Computed values

- Chevrel-phase Mo<sub>3</sub>Te<sub>4</sub>(10-11)/monoclinic ScNbO<sub>4</sub>(010) stack: r2SCAN+rVV10 with HSE06 band edges (remark: this method failed a lab check: a barrier's change between two metals on one substrate) electron barrier 1.78 eV, hole barrier 3.36 eV
- Fm-3m Rh(111) on P63/mmc MoS2(0001): r2SCAN+rVV10 with HSE06 band edges (remark: this method failed a lab check: a barrier's change between two metals on one substrate) electron barrier 0.684 eV, hole barrier 0.762 eV
- IrGe on Si(111): r2SCAN with HSE06 band edges electron barrier 0.690 eV, hole barrier 0.429 eV
- tetragonal Ti<sub>5</sub>Si<sub>4</sub>(100)/monoclinic Y<sub>2</sub>SiO<sub>5</sub>(10-1) stack: r2SCAN+rVV10 with HSE06 band edges (remark: this method failed a lab check: a barrier's change between two metals on one substrate) electron barrier 2.06 eV, hole barrier 4.50 eV
- Ir(111) on a Zr-terminated SrZrO<sub>3</sub>(010) (orthorhombic perovskite structure) substrate: r2SCAN+rVV10 with HSE06 band edges electron barrier 2.56 eV
- ZrB2 on CdSe(000-1): r2SCAN with HSE06 band edges (remark: this method failed a lab check: a barrier's change between two contacts on one III–V crystal; this method failed a lab check: a barrier's change between two nitrides or other such compounds on Si or Ge) electron barrier 0.169 eV, hole barrier 1.25 eV
- face-centered cubic Ag(111)/cubic GaP(111)B stack: r2SCAN+rVV10 with HSE06 band edges (remark: this method failed a lab check: a barrier's change between two metals on one substrate) electron barrier 1.44 eV, hole barrier 0.768 eV; vs experiment: Ag on GaP: Schottky barrier for electrons 1.2 eV (300 K, n-type; average where reported values spread)
- face-centered cubic Au(100)/orthorhombic RuSb<sub>2</sub>(101) stack: r2SCAN+rVV10 with HSE06 band edges (remark: this method failed a lab check: a barrier's change between two metals on one substrate) electron barrier 0.351 eV, hole barrier 0.170 eV